First-principles data

We ran r2SCAN meta-GGA on Lu substituting for Sc (next to 8 Co) in Sc4RuCo3 [P4/mmm] (1 in 16) (remark: doubtful) and found that its average DOS within approximately ±0.4 eV of the Fermi level is 0.488 states/eV per atom.

We ran TM on Zr4AsSe2S3 [No. 12] and found that its average DOS within approximately ±0.4 eV of the Fermi level is 0.420 states/eV per atom.

When CuNi2Ag3Al2 [No. 25] is calculated with GGA-PBEsol, the average DOS within approximately ±0.4 eV of the Fermi level is 0.426 states/eV per atom and the enthalpy of mixing ΔH_mix from the Pmm2 end members Cu3Ag3Al2 and Ni3Ag3Al2 is -7.876 meV atom⁻¹.

We ran HSE06 hybrid DFT on HfV6Sn6 [No. 191] and found that its average DOS within approximately ±0.4 eV of the Fermi level is 0.380 states/eV per atom.